At the r2SCAN meta-GGA level, HfCo4Si2 [P42/mnm] shows a N(E$_F$) of 0.71 per eV per atom.
According to r2SCAN meta-GGA, magnesium rhodium phosphide (MgRh$_2$P) [Pnma] has a volume-specific absorption cross-section σ$_{abs}$/V of a small sphere in H₂O (400–700 nm) of 19 μm²/μm³ and a volume-specific absorption cross-section σ$_{abs}$/V of a small sphere in H₂O (700–1350 nm) of 5.9 μm²/μm³.
At the r2SCAN+rVV10 shifted to the HSE06 gap level, Tl2PbCl2F2 [I4/mmm] shows a refractive index n (λ → ∞) of 2.02, an ε$_∞$ of 4.09, an optical constant n at 589 nm of 2.10, a static electronic birefringence of 0.153, a birefringence at 589 nm of 0.180 and an Abbe number V$_d$ of 18.
At the r2SCAN shifted to the HSE06 gap level, Rb$_2$HfF$_6$ (rubidium hexafluorohafnate) [P4$_2$/mnm] shows an index of refraction at 589 nm for light polarized perpendicular to the c-axis of 1.39 and a real part of the refractive index for E ∥ c at 589 nm of 1.40.